Simulation summary

orthorhombic ordered NaSn$_{0.5}$Ge$_{0.5}$Te$_2$ (Fmm2) by SCAN+rVV10 -> electron effective mass m* 0.26 m0
tetragonal ordered CdS$_{0.25}$Se$_{0.5}$Te$_{0.25}$ (I$\bar{4}$2m) by DFT (r2SCAN) -> electron effective mass m* 0.10 m0
YScAlN3 (P3m1), +2% uniaxial strain along [0001] by vdW-DF-cx -> electron effective mass m* 0.27 m0
monoclinic Ba$_5$SrSSe$_3$Te$_2$ (Cm) by DFT (r2SCAN) (remark: doubtful) -> electron effective mass m* 0.41 m0
orthorhombic ordered Ga$_{0.5}$Al$_{0.5}$P$_{0.5}$Sb$_{0.5}$ (P222$_1$) by TASK -> electron effective mass m* 0.26 m0
hexagonal ordered LiBeP$_{0.5}$As$_{0.5}$ (P$\bar{6}$m2) by DFT (LDA) -> electron effective mass m* 0.27 m0
PbCd4S3Se2 (C2/m) by hybrid DFT (HSE06) -> electron effective mass m* 0.26 m0
Mg3Sn2Se5 (R-3m) by r2SCAN+D3(BJ)-ATM -> electron effective mass m* 0.26 m0
rhombohedral Lu$_2$InBiO$_6$ (R3) by DFT (PBEsol) -> electron effective mass m* 0.92 m0
orthorhombic ordered Cd$_{0.6}$Zn$_{0.4}$Se$_{0.4}$S$_{0.4}$Te$_{0.2}$ (Imm2) by optB88-vdW (remark: doubtful: the gap is so narrow that the bands may be inverted) -> electron effective mass m* 0.07 m0
orthorhombic Al$_2$NP (Pmn2$_1$) by AM05 (remark: doubtful: the gap is so narrow that the bands may be inverted) -> electron effective mass m* 0.23 m0
monoclinic ZrSn$_2$S$_6$ (C2/m) by HSE06+D3(BJ) -> electron effective mass m* 0.65 m0